Pb$_6$HgSTe$_6$ (R3m) / optB86b-vdW (remark: doubtful: it includes the strain energy of another functional's geometry) / enthalpy of formation: -0.36 eV atom⁻¹
In$_2$B$_3$As$_2$Sb$_3$ (Imm2) / LDA (remark: doubtful: it includes the strain energy of another functional's geometry) / enthalpy of formation: 0.36 eV atom⁻¹
ordered Mg$_{0.5}$Cd$_{0.5}$Se (Pc) / optPBE-vdW / enthalpy of formation: -0.91 eV atom⁻¹
BaZnPH (P3m1) / PBEsol / enthalpy of formation: -0.73 eV atom⁻¹
SnAlNaO4 (#82) / r2SCAN / enthalpy of formation: -2.26 eV atom⁻¹
In$_2$Al$_5$As$_4$P$_3$ (R3m) / PBEsol / enthalpy of formation: -0.38 eV atom⁻¹
ScTi$_5$ (P$\bar{6}$2m) / RPA@r2SCAN / enthalpy of formation: 0.03 eV atom⁻¹
WPtCu (P$\bar{6}$m2) / HSE06 / enthalpy of formation: -0.02 eV atom⁻¹
GeHgSeTe (P-6m2) / rVV10 / enthalpy of formation: 0.04 eV atom⁻¹
HfTaN (P3m1) / PBEsol / enthalpy of formation: -1.19 eV atom⁻¹
chalcopyrite MgSiN2 (I-42d) / SOGGA / enthalpy of formation: -1.26 eV atom⁻¹
CaZn$_2$Ga$_3$ (P6/mmm) / r2SCAN / enthalpy of formation: -0.23 eV atom⁻¹
Cu$_2$Ni$_2$AsP (P4mm) / r2SCAN / enthalpy of formation: -0.19 eV atom⁻¹
Zr$_3$S$_2$Se$_4$ (P$\bar{3}$m1) / optB88-vdW (remark: doubtful: it includes the strain energy of another functional's geometry) / enthalpy of formation: -1.63 eV atom⁻¹
HfZrCS (R3m) / RPA@r2SCAN (remark: doubtful: it includes the strain energy of another functional's geometry) / enthalpy of formation: -1.54 eV atom⁻¹
Sb$_3$AsN$_4$O$_4$ (P1) / r2SCAN / enthalpy of formation: -0.09 eV atom⁻¹
Ti$_2$RhPtAl$_2$ (P$\bar{6}$m2) / SevenNet-l3i5 (machine-learned potential) / enthalpy of formation: -0.87 eV atom⁻¹
Ba$_2$Ca$_2$SiGeS$_8$ (Pm) / HSE06 / enthalpy of formation: -1.66 eV atom⁻¹
NbMn$_4$Pb (F$\bar{4}$3m) / HSE06 / enthalpy of formation: 0.22 eV atom⁻¹
Y3MgPt4Sb4 (P-43m) / PBEsol / enthalpy of formation: -1.08 eV atom⁻¹
C7Ge4Si (P3m1) / PBEsol / enthalpy of formation: 0.79 eV atom⁻¹
ordered HfS$_{0.5}$Se$_{0.5}$Te (No. 44) / PBEsol / enthalpy of formation: -0.94 eV atom⁻¹
Lu$_2$InSe (R$\bar{3}$m) / r2SCAN+SOC / enthalpy of formation: -1.14 eV atom⁻¹
In$_4$P$_2$AsSb (I$\bar{4}$) / SOGGA / enthalpy of formation: -0.10 eV atom⁻¹